Computed values

When CaBe2As2 in P-3m1 is calculated with GW (G0W0 from PBE), the calculated band gap is 1.46 eV.
We ran r2SCAN on TaNb₃P₄ in Cc (Cc order with 50% unlike pairs) (remark: doubtful: it includes the strain energy of another functional's geometry) and found that its energy relative to the C2 order is 0.115 meV/atom.